DFT results

- ZrTiPd [Amm2]: r2SCAN shear modulus 46 GPa, Young's modulus 123 GPa
- Sc2Mo [P4/nmm]: r2SCAN+rVV10 shear modulus 46 GPa, Young's modulus 117 GPa
- α-PbO2-type SnO2 [Pbcn]: r2SCAN shear modulus 91 GPa, Young's modulus 238 GPa; vs measured: SnO2 (P42/mnm): shear modulus 101.7 GPa, Young's modulus 263 GPa (298 K)
- Nb2Ru3Zn [Cmmm]: r2SCAN shear modulus 101 GPa, Young's modulus 266 GPa
- TlSn2Te3 [P-3m1]: r2SCAN+rVV10 shear modulus 14 GPa, Young's modulus 39 GPa
- Cu2Ga2TeS3 [C2]: r2SCAN+rVV10 shear modulus 35 GPa, Young's modulus 92 GPa
- HgTeO3 [P-1]: r2SCAN shear modulus 17 GPa, Young's modulus 42 GPa
- Cu3NiO(PO4)2 [P21/c]: r2SCAN+U shear modulus 60 GPa, Young's modulus 155 GPa